LAK on r²SCAN geometries run on amorphous indium gallium oxide with an atomic In:Ga ratio of 1:2, Ga atom (bonded to 5 O; 2.95 Å from the defect) at an O vacancy with one H 3.4 Å away (charge +1; as H on metal; the missing O was bonded to 1 In and 3 Ga; the metals nearest to the vacant site are Ga at 1.8 Å, Ga at 2.0 Å, Ga at 2.2 Å, In at 2.7 Å and Ga at 3.3 Å) (remark: such values missed their lab check; a learned potential made the glass) finished: ⁷¹Ga quadrupolar coupling constant C_Q = 11.2 MHz
DFT (r2SCAN) run on Ag (space group Fm-3m), under uniaxial tension along [111], all other stress components relaxed finished: transverse strain ε_⊥ orthogonal to [1-10] and the load under an applied tensile strain of 1% = -0.3 %, transverse strain ε_⊥ orthogonal to [1-10] and the load under an applied tensile strain of 2.5% = -0.7 %, transverse strain ε_⊥ orthogonal to [1-10] and the load under an applied tensile strain of 5% = -1.3 %, transverse strain ε_⊥ orthogonal to [1-10] and the load under an applied tensile strain of 7.5% = -1.7 %
RPBE run on GaSb (space group F-43m), under [110] uniaxial compressive stress (remark: not checked against measurements) finished: ideal compressive strength σ_c (first local maximum in true stress) = 11.8 GPa, nominal compressive strain at the stress maximum = 15 %
B3LYP-D4/C-PCM with no outer waters run on aqueous [Ga(C6H19N4)(OH)(H2O)2]³⁺, octahedral, singlet, ligand bound by 3 amine N, protonated at amine N; ligand, in any protonation state: triethylenetetramine finished: r(O–H) for the most positive H = 0.972 Å, ZPE = 906.9 kJ/mol, coordination number of Ga = 6
DFT (r2SCAN) run on amorphous indium zinc oxide with an atomic In:Zn ratio of 1:3, O atom (bonded to 3 In; 3.41 Å from the defect) at an O vacancy holding one H (charge -1; as H on metal; the missing O was bonded to 3 In and 1 Zn; nearest metals In at 1.6 Å, In at 2.0 Å, Zn at 2.3 Å, In at 2.7 Å and In at 3.6 Å) (remark: not checked against measurements; a learned potential made the glass; it may ionize in a larger cell; metals trap two of the electrons, and in HSE06 such forms are almost never as stable as charge +1; without the cell's charged background, about 0.2 eV higher per unit of positive charge; with the core hole its sign may differ) finished: initial-state O 1s core-level binding energy shift relative to the O average in the defect-free film = -0.65 eV, O 1s binding energy shift in the initial-state approximation, relative to the same atom without the defect = -0.12 eV
r²SCAN ΔSCF on r²SCAN+rVV10 geometries run on (2×2) adatom and rest-atom reconstruction of bare Si(111), Cl atom (bonded to Si of the surface) of reacted SiH2Cl2 (split into ClH2Si (on Si) and Cl (on Si)), coverage 0.65 × 10¹⁴ cm⁻² (remark: not checked against measurements; the real surface's full reconstruction is left out; other products may be lower) finished: Cl 2p3/2 core-level shift (CLS) from the line of Cl bound to Si in gas-phase SiH2Cl2 = -2.69 eV, initial-state component of the Cl 2p3/2 binding energy shift with respect to Cl bound to Si in gaseous SiH2Cl2 = -0.30 eV, screening contribution to the Cl 2p3/2 binding energy shift with respect to Cl bound to Si in gaseous SiH2Cl2 = -2.39 eV
RPBE ΔSCF on r²SCAN+rVV10 geometries run on bare W(110), O atom (bonded to C, and to 2 W of the surface; one of 2 alike) of intact adsorbed W(CO)6, coverage 0.88 per nm² (remark: its lab check passed, but had no case like this; partly dissociated, with a bond stretched by over 18%; at best metastable, as a reacted form is lower) finished: O 1s BE (vs. E_F, one-point calibration to experiment) = 531.29 eV
r²SCAN+rVV10 run on amorphous-phase Na2Si2O5, one N2 molecule, at the minimum-energy site of one simulation cell, centre 1.07 Å from the closest atom of the guest-free glass, closest contact N···Na = 2.51 Å (remark: not checked against measurements; a learned potential made the glass; bonds of the glass change) finished: E(host + dissolved gas) − E(host) − E(free gas) = 0.17 eV, zero-point energy correction to the solution energy = 0.05 eV
HISS run on Si(001)/Si4O5N2 system, Si dangling bond (backed by three Si, a model of the Pb1 centre) with Sb in place of the Si near the interface, 1.1 angstroms inside the silicon from interface 2 (remark: one site in one model; a metastable level in HSE06; the same calculation in HSE06 missed its lab check) finished: (+2/+1) charge transition level above the Si VBM = 0.26 eV
DFT (r2SCAN) run on N-on-O substitutional defect near the amorphous Al2O3/amorphous InGaZn4O7 heterointerface, 0.3 angstroms inside the Al2O3 (amorphous) from interface 1 (remark: one site in one model; the glass itself may hold the carrier; the same calculation in HSE06 missed its lab check) finished: thermodynamic transition level ε(+1/-1) relative to the valence band maximum of amorphous InGaZn4O7 = 0.34 eV
G0W0@ωB97X-D3(BJ)//ωB97X-D3(BJ) run on gaseous Ga(O)Me, name: methyloxogallium (remark: not checked against measurements) finished: ionization energy of occupied level 8, counted from the highest, degenerate levels grouped = 28.2 eV
r²SCAN+rVV10//rev-vdW-DF2 run on the reaction Ni(CH3CH(CH3)NC(CH3)NC(CH3)CH3)(iPr-amd)* → Ni(iPr-amd)* + CH3CH(CH3)NC(CH3)NC(CH3)CH3* on Al-terminated Ni2Al3(10-11), iPr-amd: N,N'-diisopropylacetamidinate (remark: the same calculation in rev-vdW-DF2 missed its lab check; the saddle has no imaginary mode on a rigid slab) finished: activation barrier relative to the adsorbed reactant = 0.55 eV
optB88-vdW//rev-vdW-DF2 run on the reaction Ni(iPr-dad)* → Ni* + iPr-dad* on Ni/Si-terminated NiSi(111), iPr-dad: 1,4-diisopropyl-1,4-diazabutadiene (remark: the same calculation in rev-vdW-DF2 missed its lab check; the saddle has no imaginary mode on a rigid slab) finished: activation barrier relative to the adsorbed reactant = 0.90 eV
RPBE on rescaled r²SCAN geometries run on Ni2Si (space group Pnma), free-standing 1.05 nm diameter [010] nanowire, 30 atoms per repeat, as Ni20Si10, 300 K, current along the wire (remark: not checked against measurements; functionals differ widely on its moments; its moments gain little, and may vanish with more k-points) finished: ballistic Landauer conductance = 6.74 G₀, ballistic electrical conductance divided by cross-section area = 0.581 ×10¹⁵ S/m², per-area ballistic conductance ratio (G/A)/(G/A)_bulk = 0.901, electrical conductivity normalized to the bulk value for the same constant relaxation time = 0.579
PBEsol on HSE06 geometries run on monoclinic HfO2, (Ca_Hf + W_Hf) complex, charge -1, spin 1/2, about C1 symmetry, nucleus: Hf with 7 O at 2.03 to 2.33 Å, 3.4 Å from the atom with the most spin finished: atomic spin population (Voronoi partitioning) = 0.013 electrons
r²SCAN+rVV10 run on (In, La) co-doped layered hexagonal AlN with 16.7% In and 16.7% La on the cation sites, layers held flat, σ = 0, single SQS configuration, Al32In8La8N48 finished: effective coordination number of nitrogen = 3.3, mean bond length at N sites = 1.970 Å
r²SCAN with half a core hole run on a-In–Ga–Zn–O with cation ratio In:Ga:Zn = 1:3:6, O atom (neighbours Zn at 1.87 Å (which has 4 O), Zn at 1.97 Å (4 O), Zn at 2.03 Å (4 O), In at 2.23 Å (5 O); 3.72 Å from the defect) at an O vacancy (charge +2; the missing O was bonded to 1 In and 3 Zn; nearest metals Zn at 2.0 Å, Zn at 2.0 Å, In at 2.4 Å, Zn at 2.5 Å and Zn at 2.9 Å) (remark: such values missed their lab check; a learned potential made the glass) finished: change in oxygen K-edge X-ray absorption onset energy from that of the same atom without the defect = 0.07 eV, O K-edge NEXAFS centroid shift referenced to the same atom without the defect = 0.04 eV
rev-vdW-DF2 run on atomic H adsorbed on Si-terminated tetragonal WSi2(112) precovered with 4.8 Cl per nm², 1.24 nm² cell finished: net Bader charge of the adsorbate = -0.28 e, ΔWF on adsorption = -0.04 eV, highest unscaled harmonic adsorbate frequency ω_max = 1857 cm⁻¹
r²SCAN+rVV10 run on α-quartz SiO2(10-10) with 7.6 vicinal silanols per nm², Cl atom (bonded to Hf; 4.6 Å above the adsorbate-free surface's top heavy atom) of intact adsorbed HfCl4, coverage 0.76 per nm² finished: internuclear distance of the chlorine-hafnium bond = 2.32 Å
r²SCAN+rVV10 run on Mg3CdTe4 (space group P-43m), Fe_Mg center, alloy with an ordered atomic arrangement finished: net atomic charge of Fe from Bader analysis, defect charge state +1 = 0.90 e, net atomic charge of Fe from Bader analysis, defect charge state 0 = 0.81 e, net atomic charge of Fe from Bader analysis, defect charge state -1 = 0.49 e
DFT (r2SCAN) run on Ru (space group P63/mmc), periodically ordered alloy containing 1 Sc_Ru per 16 Ru lattice sites, neutral Ru15Sc supercell, space group P-6m2, uniaxial tension along [0001], all other stress components relaxed (remark: run without spin, though a magnetic state lies lower at the highest stress) finished: transverse strain ε_⊥ orthogonal to [2-1-10] and the load under an applied tensile strain of 1% = -0.2 %, transverse strain ε_⊥ orthogonal to [2-1-10] and the load under an applied tensile strain of 2.5% = -0.6 %, transverse strain ε_⊥ orthogonal to [2-1-10] and the load under an applied tensile strain of 5% = -1.1 %, transverse strain ε_⊥ orthogonal to [2-1-10] and the load under an applied tensile strain of 7.5% = -1.5 %, transverse strain ε_⊥ orthogonal to [2-1-10] and the load under an applied tensile strain of 10% = -1.9 %, transverse strain ε_⊥ orthogonal to [2-1-10] and the load under an applied tensile strain of 12.5% = -2.4 %
rev-vdW-DF2 run on decomposition SiH3CH3* → CH3* + SiH3* on Si/Ti-terminated C54-structured TiSi2(131) (axes a < b < c) (remark: a lower path, on which other bonds change too, may exist) finished: C-Si bond length in the transition state (breaking bond) = 2.23 Å, abs(ν_imag) at the TS, rigid slab = 228 cm⁻¹, total net Bader charge of the adsorbed species in the TS geometry = -0.83 e, ZPE(TS) − ZPE(reactant state) = -0.03 eV
G0W0@ωB97X-D3(BJ)//ωB97X-D3(BJ) run on gaseous Mo(MeCp)(CO), name: carbonyl(methylcyclopentadienyl)molybdenum (remark: not checked against measurements; a ground state's spin is unsure) finished: ionization energy of occupied level 19, counted from the highest, degenerate levels grouped = 22.6 eV, ionization energy of occupied level 20, counted from the highest, degenerate levels grouped = 23.8 eV, ionization energy of occupied level 21, counted from the highest, degenerate levels grouped = 26.9 eV, ionization energy of occupied level 22, counted from the highest, degenerate levels grouped = 32.2 eV
r²SCAN on HSE06 geometries run on rutile GeO2, (As_Ge + As_Ge) complex, charge +1, spin 1/2, about C2v symmetry, nucleus: Ge with 6 O at 1.85 to 1.92 Å, 2.87 Å from the atom with the most spin (remark: this charge is never the stable one) finished: germanium-73 quadrupole coupling constant (QCC) = 16.6 MHz, atomic spin population (Voronoi partitioning) = 0.008 electrons